DFT results

PET-OMAD-S (machine-learned potential) run on trigonal Al1 Ga1 In2 O4 (P-31m), -0.5% biaxial strain parallel to (0001) finished: strain energy E_s = 0.698 meV atom⁻¹, mean in-plane stress σ_∥ (positive = tensile) = -1.875 GPa